DFT results

RPBE run on Sb2Te3, neutral antimony antisite on the tellurium site (3-fold site) in a sheet, biaxially strained in plane by -2%, supercell of 45 atoms, antimony-rich (remark: doubtful: it includes the strain energy of another functional's geometry) finished: energy of formation = 0.57 eV
DFT (PBEsol) run on MgF2 (P3121, #152), fluorine-site oxygen, 5.56% O-doped finished: total magnetic moment per cell = 1 μB, maximum local spin moment = 0.786 μB
DFT (PBEsol) run on Ga4YTb (P6/mmm, #191) finished: maximum local spin moment = 5.900 μB
DFT (PBE) run on PtZnGa8 (C222) finished: unit cell dimension a = 5.711 Å, b-axis lattice constant = 11.54 Å, cell parameter along the c axis = 5.675 Å, crystal density = 7.265 g/cm^3, mean NN distance = 2.616 Å, minimum interatomic distance = 2.613 Å
DFT (PBEsol) run on MgZnTe2 (R3m), (11-20) surface, 8.8 Å film finished: E_vac − E_VBM = 5.55 eV
r2SCAN+D3(BJ)-ATM+SOC run on MoReS3Se (P3m1), As substituting for Se, 1 in 4 (remark: doubtful: the cells may differ in a second way, such as a distortion that only some of them made, so their differences needn't come from the stated change) finished: near-Fermi-level density of states (DOS, window half-width ≈ 0.4 eV) = 0.257 states/eV per atom
DFT (PBEsol) run on Ni4CoTi3Si4 (Pm, #6), neutral nickel vacancy (site 2 of 4), 24-atom simulation cell finished: average outward relaxation of the first-neighbor shell around the defect = -0.027 Å, displacement d_max of the most displaced host atom = 0.192 Å
PET-MAD-S 1.6 (machine-learned potential) run on Al3GaAs4 (Pm, #6), gallium-site indium, on 1 of 4 sublattice sites finished: energy of substitution = 0.19 eV
DFT (PBE) run on Sn2Ag (Fm-3m, #225), (1 1 1)-oriented surface, 15.7 Å thick layer (remark: doubtful) finished: near-Fermi-level density of states (DOS, window half-width ≈ 0.2 eV) = 0.587 states/eV per atom
DFT-LDA run on Zn4CdS5 (R3m, #160) finished: ΔHf = -0.87 eV per atom
DFT (PBEsol) run on Pb6SiO8 (P63mc, #186), neutral silicon antisite on the lead site (site 1 of 2), 30-atom simulation cell finished: average outward relaxation of the first-neighbor shell around the defect = -0.202 Å, displacement d_max of the most displaced host atom = 0.400 Å
MACE-MPA-0 (machine-learned potential) run on YSc2AlN4 (R3m) finished: incompressibility = 190 GPa